When one Kr atom in amorphous-phase Sc₂O₃ (at one cell's bottleneck, in a ring of 5 Sc and 5 O atoms, centred 1.29 Å from the nearest atom of the undisturbed glass, closest contact Kr to O 2.54 Å) is calculated with r2SCAN+rVV10 (remark: not checked against measurements; a learned potential made the glass; bonds of the glass change; a lower path may be missing), the percolation barrier for permeation through the glass, measured from the free gas is 5.86 eV, the Ea for diffusion (highest transition state on the easiest route through the glass vs. the most stable site) is 3.02 eV and the zero-point energy correction to the permeation barrier is 0.02 eV.